First-principles data

PBEsol run on Ge segregant at the Ti-terminated Mo(110)/TiN(111) coincidence interface, A = 0.98 nm² per solute, coincidence lattice of 14:13 surface meshes, azimuthal rotation 0.8°, TiN strained by 0.2% and -2.7% (remark: not checked against measurements; an idealized interface, with no sites tried inside the TiN) finished: impurity segregation energy from substitutional solution in bulk molybdenum, energetically most favourable site (negative if bound) = -0.58 eV